First-principles data

compound  space group  system  method  result  measured
Pt2Ba  P6/mmm  (10-12) surface  DFT-PBE  surface formation energy 1.02 J m-2  -
Ga5CoHf  I4/mmm  -  DFT-r2SCAN  atomic volume 15.8 Å³/atom  -
Ru3Co3CaP4  P-6m2  -  DFT-PBEsol  ρ 7.74 g/cc; D(E_F) 0.50 per eV per atom  -
Th2SbN2  I4/mmm  -  DFT-r2SCAN  ρ 8.94 g/cc; energy above the lowest-energy combination of other phases -28 meV/atom; cohesive energy 6.55 eV/atom; D(E_F) 0.18 per eV per atom  density 9.17 g/cm³ ((Na0.25Bi0.75)2O2Cl type, X-ray density)